First-principles data

DFT-PBEsol run on TaPt [P4/nmm, No. 129], (110) surface, film thickness 7.1 Å finished: E_vac − EF = 4.76 eV
DFT-r2SCAN run on PuRh3 [Pm-3m, No. 221], Sn atom occupying a Rh lattice site, sublattice concentration 1/24 (remark: doubtful: the cells may be in different spin or electronic states, so their differences needn't come from the stated change) finished: substitutional energy = -18.50 eV
PBEsol+DMFT run on MgIn2VO6 [R3], neutral In vacancy (site 2 of 2), 40-atom cell finished: largest screened d-shell local moment in the paramagnetic phase = 0.983 μB, largest instantaneous d-shell moment m_inst = 1.563 μB
HSEsol run on Eu2PBr [R-3m, No. 166], (10-10) surface, film thickness 4.9 Å finished: magnetic moment per atom = 3.50 μ_B/atom
HSE12s run on BaCaNi4Ge2 [P-6m2, No. 187] finished: theoretical band gap Eg = 0.00 eV
DFT-r2SCAN run on YbBi2O4I [P4/mmm], neutral Bi-on-I antisite, 32-atom cell (remark: doubtful) finished: density of electronic states g(E) within roughly 0.4 eV on either side of the Fermi level = 1.510 states/eV per atom
DFT-r2SCAN run on Co3Ni [Pm-3m], (111) surface, 10.0 Å film finished: magnetic moment per atom = 1.54 μ_B/atom
DFT-r2SCAN run on Fr2PdSe2 [Immm, No. 71], P atom occupying a Se lattice site, sublattice concentration 1/14 finished: net μ_spin per cell = 1 μB, maximum local spin moment = 0.334 μB
SCAN+rVV10 run on Ba2Sr2PbGeS8 [Pm, No. 6] (remark: doubtful: it includes the strain energy of another functional's geometry) finished: enthalpy of formation = -1.60 eV/atom
DFT-PBEsol run on Na3GaI4 [I4/mmm, No. 139] finished: C13 = 6.64 GPa, C33 = 40.39 GPa, C44 = 5.77 GPa, ν_VRH = 0.283, speed of sound (longitudinal, polycrystalline) = 2.732 km s⁻¹, S-wave velocity of the polycrystalline material = 1.503 km s⁻¹
DFT-PBEsol run on Ti6MoW3Rh2 [I4mm, No. 107] finished: density of electronic states g(E) within roughly 0.4 eV on either side of the Fermi level = 0.960 states/eV per atom, formation energy referenced to the P4/mmm phases of Ti3Mo2Rh and Ti3W2Rh = 0.695 meV atom⁻¹
MACE-MPA-0 (machine-learned potential) run on Ca2TiGeO6 [I4/m, No. 87] finished: enthalpy of formation = -2.85 eV/atom
WC run on MgCu3Zn2 [P63/mmc], (10-10) surface, 3.6 Å film (remark: doubtful: it includes the strain energy of another functional's geometry) finished: specific surface energy = 1.86 J/m²
HLE17 run on BeZnTe2 [P3m1], (11-20) surface, 6.2 Å film finished: electron affinity = 4.25 eV
DFT-HSE06 run on Sr2CaZn9 [C2/m], (100) surface, 4.5 Å film finished: E_vac − EF = 2.94 eV
DFT-HSE06 run on YRhBi2 [C2/m], Ag substituting for Rh, 1 in 8 (remark: doubtful: the cells may differ in a second way, such as a distortion that only some of them made, so their differences needn't come from the stated change) finished: substitutional energy = 0.72 eV